First-principles data

r²SCAN+rVV10 predicts that rhombohedral Al2Mg3Se6 (space group R3, rhombohedral) has a net moment of 0.00 μB per atom. r²SCAN gives cubic In7Ni3 (space group Im-3m, cubic) a net moment of 0.00 μB per atom. r²SCAN gives Rb2AgVS4 (space group Fddd) a net moment of 0.00 μB per atom. r²SCAN predicts that cubic Ga2Zr3N (space group P4_132, cubic) (remark: the magnetic order is undecided) has a net moment of 0.10 μB per atom. HSE predicts that rhombohedral Ga4HgAs4S (space group R3m, rhombohedral) has a net moment of 0.00 μB per atom. r²SCAN+rVV10 predicts that orthorhombic Cd4NaO5 (space group Immm, orthorhombic) has a net moment of 0.10 μB per atom. HSE06+D3 predicts that hexagonal CuY3SiS7 (space group P6_3, hexagonal) has a net moment of 0.00 μB per atom. r²SCAN gives cubic Au7Rh (space group Fm-3m, cubic) a net moment of 0.00 μB per atom. r²SCAN gives tetragonal CaSr2BN3 (space group P4/mmm, tetragonal) a net moment of 0.00 μB per atom. r²SCAN+rVV10 predicts that BaSr3Ti4O12 (space group P4/mmm) has a net moment of 0.00 μB per atom. r²SCAN gives tetragonal SnIn2Y (space group P4/mmm, tetragonal) a net moment of 0.00 μB per atom. r²SCAN gives orthorhombic Cd2PdBa (space group Cmcm, orthorhombic) a net moment of 0.00 μB per atom. r²SCAN gives triclinic Fe3Sr2O8 (space group P-1, triclinic) a net moment of 0.00 μB per atom. r²SCAN predicts that PdP2O6 (space group Pmna) has a net moment of 0.00 μB per atom. HSE predicts that monoclinic Al4Ga2O9 (space group C2/m, monoclinic) has a net moment of 0.00 μB per atom. r²SCAN gives Cs2Mg5Ga3 (space group I4/mmm) a net moment of 0.00 μB per atom. r²SCAN predicts that Ti4CuN2 (space group Cmcm) has a net moment of 0.00 μB per atom. GGA-PBEsol gives cubic Sn2Ni (space group Fm-3m, cubic) a net moment of 0.00 μB per atom. r²SCAN gives orthorhombic InSmS3 (space group Pmc2_1, orthorhombic) (remark: 4f moments left out) a net moment of 0.00 μB per atom. HSE predicts that tetragonal zinc orthotitanate (Zn2TiO4) (space group P4_322, tetragonal) has a net moment of 0.00 μB per atom. r²SCAN+U predicts that triclinic V4CoNiO12 (space group P1, triclinic) (remark: the magnetic order is undecided) has a net moment of 0.28 μB per atom. r²SCAN+D4 gives PtIrTe3 (space group R-3m) a net moment of 0.00 μB per atom. r²SCAN predicts that orthorhombic Rh2Ni (space group Pnma, orthorhombic) has a net moment of 0.73 μB per atom. r²SCAN gives monoclinic BaTiP2O8 (space group C2/m, monoclinic) a net moment of 0.00 μB per atom.